formula	symmetry	case	method	remark	result
pristine Ru(0001)	-	surface Ru atom (bonded to H and 9 Ru, and to C and Si of the adsorbate; 0.1 Å above the adsorbate-free surface's top heavy atom) beside reacted SiMe3(OEt) (split into C4H11OSi (on Ru) and CH3 (on Ru)), adsorbate coverage of 0.99 per nm²	r2SCAN+rVV10	other products may be lower	r(Ru-H) 2.02 Å; shortest Ru–Ru bond length 2.61 Å; maximum Ru–Ru bond length 2.74 Å; length of the Ru-C bond to the adsorbed species 2.59 Å; length of the Ru-Si bond to the adsorbed species 2.89 Å
silicon	-	germanium–vacancy pair (VSi–GeSi), net magnetization 1 μB (q = -1), 0 μB (q = -2), metastable geometry for q = -1	HISS	such values missed their lab check	E<sub>rel</sub> (q = -1, from the q = -2 geometry) 0.45 eV; E<sub>rel</sub> (q = -2, from the q = -1 geometry) 0.29 eV
free pair of neutral neon and antimony atoms	-	zero of energy at infinitely separated atoms, lowest electronic state obtained	scalar-relativistic Hartree-Fock	not checked against measurements	potential energy of interaction with the atoms 3 Å apart 0.190 eV; potential energy of interaction with the atoms 3.25 Å apart 0.093 eV
indium(III) antimonide	F-43m	(110) APB with an in-plane rigid-body translation, with an in-plane translation away from the ideal structure	DFT-r2SCAN	-	normal displacement across the fault (positive for expansion) 0.427 Å
amorphous Al<sub>2</sub>O<sub>3</sub> surface with an OH density of 7.2 nm⁻²	-	reaction PhPO3H2 → C6H6O3P* + H* (by O-H scission; PhPO3H2 = phenylphosphonic acid), surface cell area 1.11 nm²	r2SCAN+rVV10	this method missed its lab check on barriers; a lower path may exist; includes a surface proton's move; one patch of a glass that a learned potential made; other bonds change too; the slab has a lower form	E<sub>a</sub> from the adsorbed state 0.86 eV
an isolated pair of neutral Zr and La atoms	-	lowest electronic state found, head-on collision, by centre-of-mass energy	scalar-relativistic PBE0	not checked against measurements	minimum interatomic separation R<sub>min</sub> in a collision at 1 eV 1.944 Å; minimum interatomic separation R<sub>min</sub> in a collision at 3 eV 1.873 Å; minimum interatomic separation R<sub>min</sub> in a collision at 10 eV 1.720 Å; minimum interatomic separation R<sub>min</sub> in a collision at 30 eV 1.512 Å; minimum interatomic separation R<sub>min</sub> in a collision at 100 eV 1.235 Å; minimum interatomic separation R<sub>min</sub> in a collision at 300 eV 0.968 Å
amorphous SiBCN with 8 at.% H (Si<sub>28</sub>B<sub>24</sub>N<sub>54</sub>C<sub>8</sub>H<sub>10</sub> model)	-	one Ar atom, at the bottleneck in one glass model, encircled by 4 Si, 3 B and 7 N atoms, centred 1.73 Å from the closest atom of the undistorted host, tightest contact 2.07 Å from guest Ar to host H	transition-state theory on r2SCAN+rVV10	not checked against measurements; the glass is a bond-switching model; may hold only below about 10^5 Pa; uncertain by an order of magnitude or more; a real film may be far more permeable	log₁₀[P/(mol m⁻¹ s⁻¹ Pa⁻¹)] (that cell, dilute gas, 25 °C) -87.4
Ir_6 cluster supported on a MoS<sub>2</sub> monolayer	-	not reacted with the substrate	HSE06+D3(BJ)//r2SCAN+rVV10	the same calculation in r2SCAN+rVV10 missed its lab check; the program warned about an electronic state	energy of the heaped or upright form less the flat-lying form -0.63 eV